{"compound": "rhombohedral ordered Mg0.2Zn0.8S0.8Te0.2", "space_group": "No. 160", "method": "DFT (PBEsol)", "calculated bandgap energy [eV]": 0.31}